Computed values

GeSiC2 in P63mc by AM05 (remark: doubtful: it includes the strain energy of another functional's geometry) -> total energy with respect to the P3m1 configuration with 25% unlike-atom pairs -5.821 meV atom⁻¹
ordered Hg0.5Zn0.5S in No. 156, ordered P3m1 structure with 12% unlike-atom pairs by Stillinger-Weber (force field) -> total energy with respect to the P3m1 configuration with 25% unlike-atom pairs 0.216 meV atom⁻¹
ordered In0.5Sc0.5N in No. 156, ordered P3m1 structure with 38% unlike-atom pairs by GGA-PBEsol (remark: doubtful: it includes the strain energy of another functional's geometry) -> total energy with respect to the P3m1 configuration with 25% unlike-atom pairs 8.338 meV atom⁻¹
HgZnSe2 in P3m1, P3m1 order with 12% unlike pairs by GGA-PBE -> total energy with respect to the P3m1 configuration with 25% unlike-atom pairs -1.111 meV atom⁻¹